Calculated properties

When the Cu-Ag-Ga compound Cu6AgGa6 (space group Immm, #71) is calculated with r²SCAN, the σ_abs/V for a small spherical nanoparticle in water at λ = 400–700 nm is 11 μm²/μm³ and the σ_abs/V for a small spherical nanoparticle in water at λ = 700–1350 nm is 2.5 μm²/μm³. We ran r²SCAN on PbSnO3 (space group Fd-3m) and found that its σ_abs/V for a small spherical nanoparticle in water at λ = 400–700 nm is 7.4 μm²/μm³ and its σ_abs/V for a small spherical nanoparticle in water at λ = 700–1350 nm is 7.8 μm²/μm³. When SbAs (space group R-3m) is calculated with r²SCAN+rVV10, the σ_abs/V for a small spherical nanoparticle in water at λ = 400–700 nm is 7.3 μm²/μm³ and the σ_abs/V for a small spherical nanoparticle in water at λ = 700–1350 nm is 2.8 μm²/μm³. We ran r²SCAN+rVV10 on the calcium gold antimonide Ca6AuSb2 (space group P-62m, #189) and found that its σ_abs/V for a small spherical nanoparticle in water at λ = 400–700 nm is 19 μm²/μm³ and its σ_abs/V for a small spherical nanoparticle in water at λ = 700–1350 nm is 7.7 μm²/μm³. When Ca2Ag9Sn (space group R-3m) is calculated with r²SCAN, the σ_abs/V for a small spherical nanoparticle in water at λ = 400–700 nm is 26 μm²/μm³ and the σ_abs/V for a small spherical nanoparticle in water at λ = 700–1350 nm is 3.5 μm²/μm³. We ran r²SCAN+U on the neodymium nickel oxide NdNiO3 (space group Pnma, #62) and found that its σ_abs/V for a small spherical nanoparticle in water at λ = 400–700 nm is 17 μm²/μm³ and its σ_abs/V for a small spherical nanoparticle in water at λ = 700–1350 nm is 16 μm²/μm³. When the La-Ir-Pt-Ga compound La3IrPt2Ga3 (space group P-62m, #189) is calculated with r²SCAN, the σ_abs/V for a small spherical nanoparticle in water at λ = 400–700 nm is 17 μm²/μm³ and the σ_abs/V for a small spherical nanoparticle in water at λ = 700–1350 nm is 6.5 μm²/μm³. When the Y-Pd-Au compound Y2PdAu8 (space group Immm, #71) is calculated with r²SCAN, the σ_abs/V for a small spherical nanoparticle in water at λ = 400–700 nm is 19 μm²/μm³ and the σ_abs/V for a small spherical nanoparticle in water at λ = 700–1350 nm is 6.8 μm²/μm³. When the Ag-Au-Ga compound AgAuGa4 (space group P4/mmm, #123) is calculated with r²SCAN, the σ_abs/V for a small spherical nanoparticle in water at λ = 400–700 nm is 7.5 μm²/μm³ and the σ_abs/V for a small spherical nanoparticle in water at λ = 700–1350 nm is 4.0 μm²/μm³. We ran r²SCAN on the Cu-Au-Zn compound CuAu4Zn5 (space group P4/mmm, #123) and found that its σ_abs/V for a small spherical nanoparticle in water at λ = 400–700 nm is 18 μm²/μm³ and its σ_abs/V for a small spherical nanoparticle in water at λ = 700–1350 nm is 1.2 μm²/μm³. When the Cr-Ni-Rh compound CrNi6Rh (space group P-6m2, #187) is calculated with r²SCAN, the σ_abs/V for a small spherical nanoparticle in water at λ = 400–700 nm is 14 μm²/μm³ and the σ_abs/V for a small spherical nanoparticle in water at λ = 700–1350 nm is 3.2 μm²/μm³. When Co4GaAl3 (space group Pmmm) is calculated with r²SCAN, the σ_abs/V for a small spherical nanoparticle in water at λ = 400–700 nm is 18 μm²/μm³ and the σ_abs/V for a small spherical nanoparticle in water at λ = 700–1350 nm is 6.0 μm²/μm³. We ran r²SCAN on the zirconium cobalt germanide ZrCoGe3 (space group Cmmm, #65) and found that its σ_abs/V for a small spherical nanoparticle in water at λ = 400–700 nm is 11 μm²/μm³ and its σ_abs/V for a small spherical nanoparticle in water at λ = 700–1350 nm is 4.6 μm²/μm³. We ran r²SCAN on the Co-Al compound CoAl2 (space group Fddd, #70) and found that its σ_abs/V for a small spherical nanoparticle in water at λ = 400–700 nm is 13 μm²/μm³ and its σ_abs/V for a small spherical nanoparticle in water at λ = 700–1350 nm is 7.7 μm²/μm³. We ran r²SCAN on cubic europium(II) titanate and found that its σ_abs/V for a small spherical nanoparticle in water at λ = 400–700 nm is 2.8 μm²/μm³ and its σ_abs/V for a small spherical nanoparticle in water at λ = 700–1350 nm is 12 μm²/μm³. When the Sm-Cd-Ga compound SmCdGa (space group P-62m, #189) is calculated with r²SCAN, the σ_abs/V for a small spherical nanoparticle in water at λ = 400–700 nm is 12 μm²/μm³ and the σ_abs/V for a small spherical nanoparticle in water at λ = 700–1350 nm is 3.9 μm²/μm³.